Computed values

* free-standing (1̄11) slab of monoclinic (P21/c) HfO₂ with 6 cation layers, clean surfaces, 2 Y substituting for Hf and 1 O vacancy per 44 Å² cell, dopants in the subsurface (second) cation layer: PBEsol on r2SCAN+rVV10 geometries (remark: not checked against measurements; includes a move of the O vacancy to the surface) solution energy with chemical potentials set by bixbyite-type Y₂O₃ and m-HfO₂ 0.263 eV per Y, change in vacuum-level discontinuity on dopant incorporation (surface near the dopants minus remote surface) -0.78 eV